Computed values

## GaS, atomically thin sheet
PBEsol results
CBM depth below vacuum: 3.84 eV

## CdBr2, atomically thin sheet
PBE+D3(BJ) results
CBM depth below vacuum: 3.69 eV

## BiInSe3, atomically thin sheet, biaxially strained in plane by -1.6%
PBE results
remark: doubtful
CBM depth below vacuum: 4.89 eV

## BiInBr6, atomically thin sheet, biaxially strained in plane by +1.2%
PBE results
CBM depth below vacuum: 4.14 eV

## MoO3, atomically thin sheet, biaxially strained in plane by +2%
PBEsol results
CBM depth below vacuum: 6.68 eV

## NiFI, sheet
PBE+U results
remark: doubtful
CBM depth below vacuum: 3.46 eV

## CrOBr, atomically thin sheet
HSE06 results
CBM depth below vacuum: 3.97 eV

## Y2Ge2S5, atomically thin sheet
PBE results
CBM depth below vacuum: 5.62 eV

## GaSe, atomically thin sheet
HSE06@PBE results
CBM depth below vacuum: 3.36 eV

## MnPS3, atomically thin sheet, biaxially strained in plane by -1.5%
PBE results
CBM depth below vacuum: 5.18 eV

## CdI2, atomically thin sheet
HSE06 results
CBM depth below vacuum: 3.43 eV

## BiSbIBr5, atomically thin sheet, biaxially strained in plane by +0.75%
LDA results
remark: doubtful
CBM depth below vacuum: 4.71 eV

## ZrS2, atomically thin sheet
PBE results
CBM depth below vacuum: 5.27 eV

## GeSb2Se2Te2, atomically thin sheet, biaxially strained in plane by +0.75%
PBE results
remark: doubtful
CBM depth below vacuum: 5.35 eV

## AuCl, atomically thin sheet, biaxially strained in plane by -0.5%
SCAN results
CBM depth below vacuum: 3.18 eV

## MgSn5O6, atomically thin sheet
PBE results
remark: doubtful
CBM depth below vacuum: 2.27 eV